Calculated properties

formula	space group	case	functional	elastic shear modulus [GPa]	Young's modulus [GPa]
ZrOSe	R-3m	-	r²SCAN+rVV10	32	80
TaOsB	Pmma	-	r²SCAN	146	383
Cs2MgGe4	F-43m	-	r²SCAN	16	41
TiV3N4	Cmmm	without spin polarization	r²SCAN	184	464
cubic perovskite TlMnCl3	Pm-3m	-	r²SCAN+U+rVV10	20	53
MnCo2Al4	R-3m	-	r²SCAN	91	226
Y4N2Se2S	C2/m	-	r²SCAN	43	110
Ti4Cu8Zn3Al	Pm-3m	-	r²SCAN	62	164